Q: What does PBE0@PBE give for the (0001) facet of beta-trisilicon tetranitride (slab thickness = 7.3 Å)?
A: The ionization energy is 7.07 eV.

Task: estimate the DFT-PBEsol result for the (010) surface of Ge2STe (Cm) (6.0 Å film).
Answer: ionization energy 4.79 eV

Q: What does DFT-PBE give for the (10-10) facet of wurtzite indium monophosphide (slab thickness = 3.6 Å)?
A: The ionization energy is 5.18 eV.
Experimentally, InP (F-43m) has an ionisation energy of 5.7 eV (sum of gap and electron affinity).

Q: What does HSE06@PBE give for the (11-20) surface of Mg2SSe (R3m) (14.2 Å film)?
A: The ionization energy is 6.85 eV.

Q: What does revPBE+D3(BJ) give for the (11-20) surface of LiCuS (P63/mmc) (3.9 Å film)?
A: The ionization energy is 3.95 eV.

Task: estimate the hybrid DFT (HSE06) result for the (11-20) surface of Al2PAs (R3m) (3.9 Å film).
Answer: ionization energy 6.31 eV

Task: estimate the HSE06@PBE result for the (010) surface of HfZrO4 (Pmmn) (5.4 Å film).
Answer: ionization energy 6.07 eV

Task: estimate the HSE06@PBE result for the (1 0 0) facet of Si5 Sn1 (I-4m2, no. 119) (slab thickness 4.0 Å, H-passivated).
Answer: ionization energy 5.11 eV

Task: estimate the r2SCAN+D3(BJ) result for an isolated sheet of GaS (gallium monosulfide) (P-6m2, no. 187) (thickness of 2 layers).
Answer: ionization energy 6.24 eV
Experiment gives GaS (P63/mmc) an ionisation energy of 6.5 eV.

Task: estimate the RPBE+D3 result for the (0 1 0) facet of Al2 As1 Ga1 P2 (Imm2, no. 44) (slab thickness = 5.9 Å).
Answer: ionization energy 5.24 eV

Q: What does PBE+D3(BJ) give for a sheet of MnBi2Te4 (R-3m) (2 layers)?
A: The ionization energy is 4.56 eV.

Task: estimate the DFT (LDA) result for an isolated sheet of Br6 Ge1 Mg1 (R3, no. 146) (thickness of 2 layers) (remark: doubtful).
Answer: ionization energy 7.26 eV